First-principles data

PBEsol (partly with r2SCAN force constants) + T-matrix and Boltzmann transport predicts that Zr on Ga's site in wurtzite GaN in P63mc (charge +1, no free-carrier scattering, 1e20 defects/cm³, averaged over directions) (remark: the same calculation in r2SCAN missed its lab check on dopants that give free carriers; the defect's scattering is probably a little low; from a small supercell, whose images affect the defect strongly) has a drop in κ_lat at T = 300 K of 35 % and an additional thermal resistivity at 300 K of 2.4 m K/kW.
HSE06 (partly with r2SCAN force constants) + T-matrix and Boltzmann transport predicts that a germanium dopant on an indium site in GaInO₄Zn in R3m (ordered cell, q = +1, no phonon-electron scattering, n_def = 1e20 cm⁻³, isotropic average) (remark: the same calculation in r2SCAN missed its lab check on dopants that give free carriers; the defect's scattering is probably a little low; the real, disordered material conducts heat much less well; probably a little high, from the phonon mesh) has a drop in κ_lat at T = 300 K of 7.6 % and an additional thermal resistivity at 300 K of 3.2 m K/kW.
PBEsol (partly with r2SCAN force constants) + T-matrix and Boltzmann transport predicts that an oxygen dopant on a nitrogen site in wurtzite AlN (direction-averaged, q = +1, n_def = 1e20 cm⁻³, carrier-phonon scattering not included) (remark: the same calculation in r2SCAN missed its lab check on dopants that give free carriers; the defect's scattering is probably a little low) has a drop in κ_lat at T = 300 K of 13 % and an additional thermal resistivity at 300 K of 0.48 m K/kW.
r2SCAN + T-matrix and Boltzmann transport gives silicon vacancies in diamond cubic Si in Fd3̄m (1×10²⁰ cm⁻³ of defects in the +2 charge state, neglecting phonon-carrier scattering) (remark: this method missed its lab check on dopants that give free carriers; the change in the bonds probably reaches beyond the atoms calculated; a lower structure may have been missed; this charge state may not be the stable one; rough, as an atom is too loosely held to be harmonic; sensitive to a small gap between the defect's levels) a drop in κ_lat at T = 300 K of 69 % and an additional thermal resistivity at 300 K of 14 m K/kW.